Simulation summary

Q: What does r²SCAN give for InGa3P2As2 [P3m1] (remark: without LO-TO splitting)?
A: The highest phonon wavenumber at q = 0 (without LO–TO splitting) is 367 cm⁻¹.

Q: What does HSE06 give for Cd4SSe3 [Pm] ((001) biaxial strain, ε = -0.8%)?
A: The mean atomic volume is 27.9 Å^3/atom.

Task: estimate the r2SCAN+rVV10 result for Ti2WCu [Fm-3m].
Answer: mean density of states in a window of roughly ±0.2 eV centred on E_F 0.733 states/eV per atom and ⟨v_F⟩ 3.808 10⁵ m/s

Q: What does AM05 give for MgNi2Al [P4/mmm] (under uniaxial strain of +0.75% in the [110] direction) (remark: without LO-TO splitting)?
A: The highest phonon wavenumber at q = 0 (without LO–TO splitting) is 331 cm⁻¹.

Q: What does GGA-PBEsol give for Ti2Se [P63/mmc] (at the lattice parameters of Ti2S)?
A: The theoretical bandgap energy is 0.00 eV.

Task: estimate the LDA result for InCdGaF6 [P312] ((0001) biaxial strain, ε = +2.4%).
Answer: theoretical bandgap energy 2.35 eV

Q: What does HSE06 give for RuNiMgGa [F-43m]?
A: The formation energy from the elements is -0.35 eV/atom.

Task: estimate the SevenNet-0 (machine-learned potential) result for In4NAs2Sb [I-42m] (at 0.5 GPa).
Answer: mean atomic volume 27.3 Å^3/atom

Task: estimate the r²SCAN result for Ca3GeO5 [P-43m].
Answer: CBM effective mass 0.43 m0

Q: What does PBEsol0 give for Sr4ZnCdAs4 [Cm]?
A: The theoretical smallest valence-to-conduction band gap at the same k-point is 1.782 eV.

Task: estimate the AM05 result for AuGaTe2 [I-42d].
Answer: mean atomic volume 29.7 Å^3/atom

Q: What does r²SCAN give for Rb3AuBr2 [Immm]?
A: The lowest zone-centre optic mode frequency (negative when imaginary) is 35.46 cm⁻¹.

Task: estimate the EAM (force field) result for TaW2Mo [Immm] (at 16 GPa) (remark: without LO-TO splitting).
Answer: highest phonon wavenumber at q = 0 (without LO–TO splitting) 262 cm⁻¹

Q: What does r2SCAN+D3(BJ) give for TiGe3N4O2 [P1] (remark: doubtful)?
A: The direction-averaged hole mass m_h (harmonic mean) is 4.582 m0.

Task: estimate the r2SCAN+rVV10 result for Zr4InC2Se [P-6m2] (remark: doubtful: it includes the strain energy of another functional's geometry).
Answer: formation energy from the elements -1.16 eV/atom

Q: What does HSE06 give for Ca4N2ClI [P-6m2] (-3% [11-20] uniaxial strain, lateral dimensions fixed)?
A: The theoretical bandgap energy is 3.24 eV.

Q: What does GFN1-xTB (tight binding) give for beta-Si3N4 [P63/m] (-0.75% uniaxial strain along [11-20])?
A: The energy difference ΔE with respect to the unstrained lattice is 0.454 meV atom⁻¹ and the uniaxial tensile stress (negative in compression) is -1.716 GPa.

Task: estimate the r2SCAN+SOC result for Mg2Y2LuIn [P-3m1] ((0001) biaxial strain, ε = -1.5%).
Answer: theoretical bandgap energy 0.00 eV

Q: What does GGA-PBEsol give for VRuAgZn [F-43m]?
A: The lowest zone-centre optic mode frequency (negative when imaginary) is 141.3 cm⁻¹.

Task: estimate the r²SCAN result for CsNaCd2Sb2 [P-3m1].
Answer: lowest zone-centre optic mode frequency (negative when imaginary) 44.28 cm⁻¹

Task: estimate the GGA-PBEsol result for Ti3TaIn2 [P4/mmm] (at 10 GPa).
Answer: mean atomic volume 16.8 Å^3/atom

Q: What does HSE06 give for CdZnIn4O8 [R3m] ((0001) biaxial strain, ε = +1.6%)?
A: The length of lattice vector a is 6.551 angstrom, the c is 15.22 angstrom, the ρ_calc is 6.740 g/cc, the nearest-neighbor distance averaged over all atoms is 2.124 angstrom, the shortest center-to-vertex distance in the In coordination polyhedron is 2.096 angstrom and the distance from indium to the furthest atom in its first coordination sphere is 2.235 angstrom.

Task: estimate the r2SCAN+SOC result for Ta3MoSi2C2 [P3m1].
Answer: mean atomic volume 13.5 Å^3/atom

Task: estimate the PET-OMat-S (machine-learned potential) result for CoAuIn [Imma].
Answer: mean atomic volume 18.8 Å^3/atom